Simulation summary

Compound & Symmetry & System & Theory & Remark & Result \\
\hline
gaseous AlCl(NMe2)⁻ & - & singlet, anion of: chloro(dimethylamido)aluminium & ωB97X-D3(BJ) & - & r(Al-Cl) 2.309 Å; r(Al-N) 1.861 Å; angle subtended at Al by Cl and N 99 ° \\
Zn + As system (two neutral atoms in free space) & - & spin-polarized (unrestricted), lowest state found & scalar-relativistic LDA & unlike r2SCAN's & N↑ − N↓ at 2.2 Å separation 1 \\
the gas-phase reaction AlH2I → AlH2 + I & - & - & RPBE//PBE0-D3(BJ) & not checked against measurements & ΔH$_r$(T = 298 K) 317.6 kJ/mol \\
reaction MoO(acac)2(OH)* → MoO2(acac)2* + H* on Mo(321) & - & acac: acetylacetonate & optB88-vdW//rev-vdW-DF2 & the same calculation in rev-vdW-DF2 missed its lab check & activation barrier relative to the adsorbed reactant 0.70 eV \\
gaseous NiF(OH) & - & name: fluoro(hydroxo)nickel & binary-encounter-Bethe (BEB) theory on Hartree-Fock orbitals with an ωB97M-V threshold & not checked against measurements; Hartree-Fock's electronic state may differ from DFT's & total cross section for ionization by electron impact at 100 eV 5.58 Å²; total cross section for ionization by electron impact at 200 eV 5.22 Å²; total cross section for ionization by electron impact at 500 eV 3.59 Å²; total cross section for ionization by electron impact at 1000 eV 2.35 Å² \\
amorphous InGaZnO$_4$ generated with a cooling rate of 3 K/ps & - & O atom (bonded to 2 In and 2 Zn at 1.96 to 2.41 Å), no defects, quench #2 & r2SCAN meta-GGA & such values missed their lab check; a learned potential made the glass & ¹⁷O quadrupole coupling C_Q (eQV_zz/h) 2.57 MHz; EFG asymmetry parameter η 0.41 \\
wurtzite-type Al$_{0.67}$Sc$_{0.33}$N with lanthanum substituted on 8.33% of the cation sites & - & (0001) film biaxially strained by +2%, one Al$_{28}$Sc$_{16}$La$_4$N$_{48}$ SQS, P reversal in 48 f.u., lowest path found, path unconstrained & HSE06 on r2SCAN+rVV10 geometries & not checked against measurements & ΔE$_{sw}$ (switching barrier) 44.5 meV per formula unit \\
V_In–2H complex near the interface of a-HfO$_2$ on a-In$_3$GaZn$_2$O$_8$ & - & a-In$_3$GaZn$_2$O$_8$ side of interface 1, d = 3.2 Å & r2SCAN meta-GGA & one site in one model; not checked against measurements & energy of reaction for passivation, atoms referenced to H$_2$ molecules, Fermi energy at midgap of a-In$_3$GaZn$_2$O$_8$ (negative = exothermic) -4.38 eV \\
a-Si:H (10% H, H$_{12}$Si$_{108}$ cell) & - & reaction Si-Si + H2O → Si-OH + H-Si of one molecule with one Si-Si bond, at one 2.45 Å bond picked for a low transition state, with the attacked Si bonded to 1 H and 3 Si, and the leaving Si to 4 Si at angles of 109°, 119° and 122° to the bond, with the molecule beside it, before it reacts & r2SCAN+rVV10 & a learned potential made the glass & d(Si_attacked–Si_leaving) 2.45 Å; distance between the attacked Si and the O of the molecule 3.83 Å; distance d(O–H) between the molecule's O and the H being transferred 0.97 Å; distance between the leaving Si and the transferred H 6.50 Å \\
alpha-Al2O3 & R-3c & Ce on Al's site, charge +1, no free-carrier scattering, averaged over directions & HSE06 (partly with r2SCAN force constants) + T-matrix and Boltzmann transport & the same calculation in r2SCAN missed its lab check on dopants that give free carriers; the defect's scattering is probably a little low; may not be converged in the phonon mesh & concentration of defects at which the phonon thermal conductivity at room temperature falls by 10% 1.4e+19 cm^-3; concentration of defects at which the phonon thermal conductivity at room temperature falls by 50% 2.3e+20 cm^-3 \\
tetragonal BaTiO$_3$ & P4mm & Ru interstitial (Ru$_\text{i}$) & r2SCAN meta-GGA & the perfect host is probably unstable at 0 K; the spin is unsure; a lower state may be missing & m$_{loc}$(Ru), q = +3, PAW-sphere projection 2.14 Bohr magnetons; m$_{loc}$(Ru), q = +2, PAW-sphere projection 1.53 Bohr magnetons; m$_{loc}$(Ru), q = +1, PAW-sphere projection 0.86 Bohr magnetons \\
gaseous Ta(CH2Ph)Cl4⁺ & - & doublet, cation of: (benzyl)tetrachlorotantalum & ωB97X-D3(BJ) & - & lowest Hirshfeld spin population among the chlorine atoms 0.01; maximum Hirshfeld spin population on a single Cl atom 0.03 \\